Simulation summary

[DFT-PBEsol] SrAl₂ in #191: formation energy = -0.21 eV/atom
[DFT (LDA)] Hf₂PSe₂ in #166, isolated sheet, 1-layer-thick film: formation energy = -1.36 eV/atom
[DFT-PBEsol] BaFeCuGa₅ in #12: formation energy = -0.27 eV/atom
[DFT (LDA)] V7Co in I4/mmm (remark: doubtful: it includes the strain energy of another functional's geometry): formation energy = -0.08 eV/atom
[DFT-r2SCAN] Mg₅Bi in #155: formation energy = -0.02 eV/atom
[r²SCAN+D3(BJ)] ZrTiSe2Te2 in Pm: formation energy = -1.16 eV/atom
[DFT-HSE06] Ca₂TiGeO₆ in #87: formation energy = -2.84 eV/atom
[DFT-r2SCAN] PdP₂S₆ in #5 (remark: doubtful: it includes the strain energy of another functional's geometry): formation energy = -0.26 eV/atom
[DFT-r2SCAN] Zn₅Se₃Te₂ in #160: formation energy = -0.71 eV/atom
[DFT-HSE06] Ca₆Ir₆AlGa₂ in #71 (remark: doubtful: it includes the strain energy of another functional's geometry): formation energy = -0.63 eV/atom
[DFT-PBEsol] GaAl₂PSb₂ in #8: formation energy = -0.22 eV/atom
[DFT-PBEsol] ScRu₄Sn₆ in #121: formation energy = -0.27 eV/atom
[r²SCAN+rVV10] In₂ZrI₆ in #148: formation energy = -1.11 eV/atom
[rVV10] Cd₄IBr₇ in #6 (remark: doubtful: it relaxed to a cell whose proportions differ from the given one's by over 8%): formation energy = -1.10 eV/atom
[mBEEF] Zr₄S₅SeTe₂ in #6, isolated sheet, 1-layer-thick film (remark: doubtful: it includes the strain energy of another functional's geometry): formation energy = -1.50 eV/atom
[DFT-HSE06] CaGa₂SiN₄ in #121: formation energy = -0.81 eV/atom
[r²SCAN+D3(BJ)] Sb₂AsS₂ in #12: formation energy = -0.26 eV/atom
[vdW-DF2] In3Ag5 in Amm2 (remark: doubtful: it includes the strain energy of another functional's geometry): formation energy = 0.17 eV/atom
[DFT-HSE06] Sc₃Ga in #194 (remark: doubtful: it includes the strain energy of another functional's geometry): formation energy = -0.35 eV/atom
[DFT-r2SCAN] Ba₃Hf₃AsP₅ in #8: formation energy = -1.32 eV/atom
[DFT-PBEsol] PbSnSTe in P21/m: formation energy = -0.40 eV/atom
[PET-OMat-S (machine-learned potential)] Y₂Ir₆Al₃B in #187: formation energy = -0.72 eV/atom
[PET-OMat-S (machine-learned potential)] PdTl₂ in #140: formation energy = -0.13 eV/atom
[SCAN+rVV10] Hf8AlGa3N4 in R-3m (remark: doubtful: it includes the strain energy of another functional's geometry): formation energy = -1.22 eV/atom